Computed values

Q: What does DFT (PBE) give for ordered Sc₀.₈₇₅In₀.₁₂₅N (space group C2/m) (remark: doubtful)?
A: The conduction-band effective mass is 0.28 m₀.